The Cl_O–La_Zr pair in monoclinic O2Zr [P2_1/c, no. 14] (charge +1, spin 1/2, on the O site with 3 Zr at a mean 2.09 Å, about C1 symmetry, nucleus: Zr with 7 O at 2.06 to 2.26 Å, 2.26 Å from the atom with the most spin) was studied in HSE06 (remark: this charge is never the stable one; the isotropic part is numerically unsure by about 3 MHz; the isotropic part lacks core polarization), where its ⁹¹Zr hyperfine interaction tensor eigenvalue closest to zero equals 6.52 MHz, its ⁹¹Zr hyperfine interaction tensor eigenvalue of second-largest magnitude equals 6.73 MHz and its largest-magnitude principal value of the ⁹¹Zr hyperfine tensor equals 7.72 MHz.